DFT results

Task: estimate the rev-vdW-DF2//r²SCAN+rVV10 result for a neutral In atom on Si's site in clean Si(001)-(2×1) under +3.0% biaxial strain (periodic surface cell, 2.51 nm²) (remark: r2SCAN+rVV10 missed its lab check; a bare dimer is flat rather than buckled in some state; a structure isn't fully relaxed; includes a rearrangement of the surface; its electronic state is in doubt; on this stretched face a flat dimer may be lower; the reference has a trapped carrier, so it depends on that one's depth).
Answer: E(layer 2) − E(layer 9) -0.82 eV and E_seg(9→3), site below a dimer row, negative = favourable -0.92 eV